Calculated properties

gas-phase reaction [ZnMe(SH)]2 → 2 ZnMe(SH); ωB97M-V//PBE0-D3(BJ) in PySCF (remark: not checked against measurements); dissociation enthalpy at 298 K 84.7 kJ/mol
SiO₂(101) surface (α-cristobalite) bearing 4.9 OH/nm² as single silanols, reaction Hf-O-H* + LaCp3 → Hf-O-La(C5H5)2* + CpH (next cycle's ligand exchange; following O-H* + HfCl4 → O-HfCl3* + HCl and then O-HfCl3* + H2O → O-HfCl2(OH)* + HCl and then O-HfCl2(OH)* + H2O → O-HfCl(OH)2* + HCl and then O-HfCl(OH)2* + H2O → O-Hf(OH)3* + HCl; the grafted Hf is bonded to one O and one OH of the surface), 1.63 nm² cell; ωB97M-V//r²SCAN+rVV10 (remark: not checked against measurements); adsorption energy before reaction (negative if bound) -1.61 eV; reaction energy (from the separated reactants to the separated products) -0.25 eV; reaction energy (from the separated reactants to the separated products, at the best site found) -0.67 eV; reaction energy (from the separated reactants to the adsorbed products, before desorption) -1.38 eV; desorption energy of the gaseous product 1.13 eV
CuAl2 (I4/mcm), S trapped at a vacancy of Cu, S next to 5 Al and 1 Cu, one Al atom moved from its own site to a site of Cu; PBEsol on rescaled r²SCAN geometries (remark: not checked against measurements); binding energy of interstitial S to the vacancy (positive if they attract, without zero-point energy) 0.59 eV; binding energy of interstitial S to the vacancy (positive if they attract, with zero-point energy from r2SCAN) 0.60 eV
gas-phase DEA process e⁻ + Si(CF₃) → Si + CF₃⁻; r²SCAN-D4//ωB97X-D3(BJ) (remark: not checked against measurements); thermochemical threshold energy at 0 K 1.15 eV
amorphous In-Zn-O with In:Zn = 5:1, O vacancy (charge +1; the missing O was bonded to 3 In; nearest metals In at 1.9 Å, In at 2.0 Å, In at 2.1 Å, In at 3.5 Å and In at 3.8 Å); HSE06 on r²SCAN geometries (remark: not checked against measurements; a learned potential made the glass; it may ionize in a larger cell; this form is never the stable one in HSE06); standard deviation of the whole ESR pattern from In, Ga and H hyperfine splittings 193.1 mT; standard deviation of the whole ESR pattern from In, Ga and H hyperfine splittings (without the nucleus that adds most) 125.2 mT; participation ratio of the spin (as a share of a cell of about 170 atoms) 0.095
the gas-phase dissociative ionization e⁻ + SrCl2 → SrCl + Cl⁺ + 2 e⁻; CCSD(T)//ωB97X-D3(BJ) (remark: not checked against measurements); thermochemical threshold energy at 0 K 17.74 eV
one Re atom on free-standing graphene with a six-atom hole (one ring) whose 6 rim atoms each carry one F; rev-vdW-DF2 on r²SCAN+rVV10 geometries (remark: the same calculation in r2SCAN+rVV10 missed its lab check; a second code binds it more weakly); energy relative to the free atom (at the transition state for passing through) 0.44 eV
gaseous Mo(NtBu)⁻, quartet, anion of: (tert-butylimido)molybdenum; B2GP-PLYP-D3(BJ)//ωB97X-D3(BJ) (remark: spin-contaminated); electronic energy of the sextet relative to the quartet 0.27 eV
LaZn5 (P6/mmm), r2SCAN structure; DFT-PBEsol; mean Fermi velocity 5.94 ×10⁵ m/s
gaseous B(SH)2, name: bis(sulfanyl)boron; ωB97X-D3(BJ); Hirshfeld charge on the B atom -0.01 e; Hirshfeld charge on each sulfanyl ligand 0.00 e; Hirshfeld spin population on the B atom 0.71; Hirshfeld spin population on each sulfanyl ligand 0.14
the Σ3 (44-5)/(-2-27)[1-10] asymmetric tilt grain boundary in fcc Ir; PBEsol+SOC + Landauer transport (remark: the same calculation in r2SCAN missed its lab check); specific resistance 0.595 fΩ m²; mean electron reflection probability (incident from the (44-5) grain) 51.4 %; mean electron reflection probability (incident from the (-2-27) grain) 54.3 %; Landauer conductance per area 0.8887 ×10¹⁵ S/m²
hydroxylated α-Al2O3(0001), with 15.3 bridging OH per nm², surface O atom (bonded to H and 2 Al, and to Hf of the adsorbate; donating an H bond to O; 0.1 Å above the adsorbate-free surface's top heavy atom; one of 2 alike) beside the adsorbed product of the step O-H* + Hf(OtBu)4 → O-Hf(OtBu)3* + tBuOH, coverage 0.73 per nm²; PBEsol ΔSCF on r²SCAN+rVV10 geometries (remark: its lab check passed, but had no case like this; the product may have lower forms); core-level O 1s binding energy (from the vacuum level of the adsorbate-free surface, calibrated to one measured line) 535.79 eV; core-level O 1s binding-energy shift (relative to the substrate's own line) 1.45 eV
hydroxylated β-Ga2O3(010), with 5.8 terminal OH and 5.8 bridging OH per nm², etch step *Ga + *OH + HF(g) → *Ga-F + H2O(g) (HF turning OH into H2O), 1.37 nm² cell; r²SCAN+rVV10; highest occupied level of the slab (after the step, with any gaseous product gone, relative to vacuum) -7.27 eV; lowest unoccupied level of the slab (after the step, with any gaseous product gone, relative to vacuum) -3.90 eV; change in the cell's outward dipole (after the step, with any gaseous product gone, from the surface before the step) -0.29 e Å
gas-phase dissociative ionization e⁻ + InCl2(Me-amd) → InCl2⁺ + Me-amd + 2 e⁻, Me-amd: N,N'-dimethylacetamidinato; PBE0-D3(BJ)//ωB97X-D3(BJ) (remark: not checked against measurements); thermochemical threshold energy at 0 K 11.49 eV
rutile (TiO₂), H at an interstitial site (Hᵢ), charge 0, spin 1/2, about C1 symmetry, nucleus: Ti with 6 O at 1.90 to 2.01 Å, 3.56 Å from the atom with the most spin; hybrid DFT (HSE06) (remark: hardly checked against measurements for such a metal; much of the isotropic part may be the PAW potential's error; the orbital term is left out, and may be large); isotropic ⁴⁷Ti hyperfine coupling a -3.34 MHz
fourth transition state in the aqueous cleavage of the Si-N bond of Si(NH2)3-NHSiH3 (a cluster model of silicon nitride) by acid hydrolysis with H3O⁺, 3 further explicit waters, etchant at 1 mol/L, associative path; at this point: 3 H transfers; B3LYP-D4/C-PCM; Si-N distance (bond to the leaving group) 1.769 Å; magnitude of the imaginary frequency 980 cm-1